DFT results

r²SCAN+D3(BJ) run on Na2AsPS4 (space group No. 1), +2% uniaxial strain along [001] finished: softest optical mode frequency at q = 0 (negative if unstable) = 63.41 1/cm, average high-frequency dielectric constant = 5.118, directionally averaged long-wavelength refractive index = 2.262
MACE-MPA-0 (machine-learned potential) run on Sc2MnCo2Sn (space group P-3m1) finished: softest optical mode frequency at q = 0 (negative if unstable) = 110.0 1/cm
DFT-HSE06 run on Ag3SO4F (space group No. 215), -3% uniaxial strain along [110], other dimensions held finished: softest optical mode frequency at q = 0 (negative if unstable) = 36.75 1/cm
PET-OMat-S (machine-learned potential) run on Sn2SiGe2 (space group R3m) finished: softest optical mode frequency at q = 0 (negative if unstable) = 28.61 1/cm